Task: estimate the r²SCAN+rVV10 result for the clean Cu(100) surface after uptake of 3.9 F atoms/nm² (in-plane supercell area: 1.01 nm2).
Answer: average Bader charge, before surface modification, on surface Cu atoms that receive 1 added F -0.02 e, Q_Bader (mean, after modification) of surface Cu bonded to 1 added F 0.28 e, average backbond length to Cu before the modification for surface Cu bound to 1 of the added F (intact backbonds only) 2.499 Å and average backbond length to Cu after the modification for surface Cu bound to 1 of the added F (intact backbonds only) 2.542 Å

Task: estimate the r²SCAN+rVV10 result for initially bare WO₃(001) (monoclinic phase), 5.5 O/nm² exchanged, 2 Br in for every O out (in-plane supercell area: 1.08 nm2) (remark: a rebuilt layer, which a real surface needn't reach).
Answer: average Bader charge, before surface modification, on surface W atoms that receive 1 added Br 3.12 e, Q_Bader (mean, after modification) of surface W bonded to 1 added Br 3.00 e, mean interatomic distance, prior to modification, along the W–O back bonds that stay intact, for surface W binding 1 added Br 1.937 Å and post-modification average W–O back-bond distance (unbroken bonds) at surface W sites with 1 added Br 1.890 Å

Q: What does r²SCAN+rVV10 give for diamond(100)-(2×1), with one H on each dimer atom, after replacing 11.9 H per nm² by F (in-plane supercell area: 1.01 nm2)?
A: The average Bader charge, before surface modification, on surface C atoms that receive 1 added F is 0.01 e, the Q_Bader (mean, after modification) of surface C bonded to 1 added F is 0.62 e, the average backbond length to C before the modification for surface C bound to 1 of the added F (intact backbonds only) is 1.566 Å and the average backbond length to C after the modification for surface C bound to 1 of the added F (intact backbonds only) is 1.564 Å.